First-principles data

Within PET-OMAD-S (machine-learned potential), hexagonal WMoN2 in P63/mmc is found to have an energy relative to the P3m1 ordering with 12% unlike pairs of 44.33 meV atom⁻¹.